Simulation summary

formula; system; theory; remark; result
reaction Ti(N(CH3)2)2* + H* → Ti(N(CH3)2)* + HN(CH3)2* on Si/Ti-terminated C54-TiSi2(131) (axes a < b < c); -; harmonic transition-state theory on r²SCAN+rVV10//rev-vdW-DF2; "the same calculation in rev-vdW-DF2 missed its lab check on barriers; the saddle has no imaginary mode on a rigid slab; the surface itself rearranges; the saddle is only one stage's, and another may be higher; DFT didn't follow the whole path"; "log10 of the forward rate constant in s⁻¹ (200 °C, per site at unit coverages) -3.7; log10 of the forward rate constant in s⁻¹ (300 °C, per site at unit coverages) -0.9; log10 of the forward rate constant in s⁻¹ (400 °C, per site at unit coverages) 1.0; log10 of the backward rate constant in s⁻¹ (300 °C, per site at unit coverages) 7.9"
the reaction SiH2N(C(CH3)(NCH3))(CH3)* → Me-amd* + SiH2* on Ru(10-11); Me-amd: N,N'-dimethylacetamidinate; harmonic transition-state theory on optB88-vdW//rev-vdW-DF2; the same calculation in rev-vdW-DF2 missed its lab check on barriers; "log10 of the forward rate constant in s⁻¹ (200 °C) 7.3; log10 of the forward rate constant in s⁻¹ (300 °C) 8.4; log10 of the forward rate constant in s⁻¹ (400 °C) 9.1; log10 of the backward rate constant in s⁻¹ (300 °C, per site at unit coverages) 3.4"
CH₂CCH* + O* → CH₂CC* + OH* step on the (111) surface of Mo; -; harmonic transition-state theory on optB88-vdW//rev-vdW-DF2; the same calculation in rev-vdW-DF2 missed its lab check on barriers; "log10 of the forward rate constant in s⁻¹ (200 °C, per site at unit coverages) -0.8; log10 of the forward rate constant in s⁻¹ (300 °C, per site at unit coverages) 1.6; log10 of the forward rate constant in s⁻¹ (400 °C, per site at unit coverages) 3.3; log10 of the backward rate constant in s⁻¹ (300 °C, per site at unit coverages) 3.4"
reaction Cu(iPr-amd)* → Cu(CH3CH(CH3)NC(CH3)NC(CH3)CH3)* + H* on Cu(111); iPr-amd: N,N'-diisopropylacetamidinate; harmonic transition-state theory on RPBE//rev-vdW-DF2; -; "log10 of the forward rate constant in s⁻¹ (200 °C) 7.5; log10 of the forward rate constant in s⁻¹ (300 °C) 8.6; log10 of the forward rate constant in s⁻¹ (400 °C) 9.3; log10 of the backward rate constant in s⁻¹ (300 °C, per site at unit coverages) 1.5; log10 of the reaction probability per collision from the gas (300 °C) -1.2"
the reaction CH2CH(CH2)O* + O* → CH2CH(CH)O* + OH* on Ir(111); -; harmonic transition-state theory on optB88-vdW//rev-vdW-DF2; the same calculation in rev-vdW-DF2 missed its lab check on barriers; "log10 of the forward rate constant in s⁻¹ (200 °C, per site at unit coverages) 0.1; log10 of the forward rate constant in s⁻¹ (300 °C, per site at unit coverages) 2.4; log10 of the forward rate constant in s⁻¹ (400 °C, per site at unit coverages) 4.0; log10 of the backward rate constant in s⁻¹ (300 °C, per site at unit coverages) 8.2"
AlCl₂* → AlCl* + Cl* on the Al-terminated θ-CuAl₂(001) surface; -; harmonic transition-state theory on RPBE//rev-vdW-DF2; -; "log10 of the forward rate constant in s⁻¹ (200 °C) 9.3; log10 of the forward rate constant in s⁻¹ (300 °C) 9.9; log10 of the forward rate constant in s⁻¹ (400 °C) 10.4; log10 of the backward rate constant in s⁻¹ (300 °C, per site at unit coverages) 11.9"
Cl atom transfer from adsorbed SiHCl₃ to the Si-terminated Mo₃Si(110) surface, leaving SiHCl₂*; -; harmonic transition-state theory on RPBE//rev-vdW-DF2; "DFT didn't follow the whole path; the reactant is unbound in this method, so this means little"; "log10 of the forward rate constant in s⁻¹ (200 °C) 11.1; log10 of the forward rate constant in s⁻¹ (300 °C) 11.3; log10 of the forward rate constant in s⁻¹ (400 °C) 11.4"
decomposition of adsorbed SiCl₂N(C(CH₃)(NCH₃))(CH₃) to adsorbed N,N'-dimethylacetamidinate and adsorbed SiCl₂ over Si-terminated CoSi₂(111); Me-amd: N,N'-dimethylacetamidinate; harmonic transition-state theory on RPBE//rev-vdW-DF2; -; "log10 of the forward rate constant in s⁻¹ (200 °C) 3.8; log10 of the forward rate constant in s⁻¹ (300 °C) 5.3; log10 of the forward rate constant in s⁻¹ (400 °C) 6.3; log10 of the backward rate constant in s⁻¹ (300 °C, per site at unit coverages) 5.6"
the reaction MoO(NH3)Cl3* → MoO(NH3)Cl2* + Cl* on Mo/N-terminated β-Mo2N(001); -; harmonic transition-state theory on optB88-vdW//rev-vdW-DF2; the same calculation in rev-vdW-DF2 missed its lab check on barriers; "log10 of the forward rate constant in s⁻¹ (200 °C) 7.7; log10 of the forward rate constant in s⁻¹ (300 °C) 8.7; log10 of the forward rate constant in s⁻¹ (400 °C) 9.3; log10 of the backward rate constant in s⁻¹ (300 °C, per site at unit coverages) 8.2"
reaction CHC* → CH* + C* on Si-terminated ZrSi2(021) (axes c < a < b); -; harmonic transition-state theory on r²SCAN+rVV10//rev-vdW-DF2; the same calculation in rev-vdW-DF2 missed its lab check on barriers; "log10 of the forward rate constant in s⁻¹ (200 °C) -0.1; log10 of the forward rate constant in s⁻¹ (300 °C) 2.2; log10 of the forward rate constant in s⁻¹ (400 °C) 3.8; log10 of the backward rate constant in s⁻¹ (300 °C, per site at unit coverages) -5.6"
elementary step CH₂C(O)CHC(CH₂)O* → CH₂C(O)CHC(CH)O* + H* on N-covered Rh(111) with 4.0 preadsorbed N atoms per nm²; A = 1.01 nm²; harmonic transition-state theory on r²SCAN+rVV10//rev-vdW-DF2; "the same calculation in rev-vdW-DF2 missed its lab check on clean surfaces' barriers; the slab's lower magnetic state isn't used"; "log10 of the forward rate constant in s⁻¹ (200 °C) 0.5; log10 of the forward rate constant in s⁻¹ (300 °C) 2.8; log10 of the forward rate constant in s⁻¹ (400 °C) 4.5; log10 of the backward rate constant in s⁻¹ (300 °C, per site at unit coverages) 9.5"
Ti(C₂H₅)Cl₃* → TiCl₃* + C₂H₅* on Al-terminated Al₃Ti(110); -; harmonic transition-state theory on RPBE//rev-vdW-DF2; -; "log10 of the forward rate constant in s⁻¹ (200 °C) 8.6; log10 of the forward rate constant in s⁻¹ (300 °C) 9.5; log10 of the forward rate constant in s⁻¹ (400 °C) 10.2; log10 of the backward rate constant in s⁻¹ (300 °C, per site at unit coverages) 8.1"